Computed values

We ran DFT (PBEsol) on TaCuGe (P63/mmc) and found that its near-Fermi-level density of states (DOS, window half-width ≈ 0.2 eV) is 0.681 states/eV per atom, its elastic stiffness coefficient c11 is 204.5 GPa, its elastic stiffness coefficient c12 is 207.5 GPa, its elastic stiffness coefficient c13 is 154.9 GPa, its elastic stiffness coefficient c33 is 246.1 GPa and its elastic stiffness coefficient c44 is 95.46 GPa.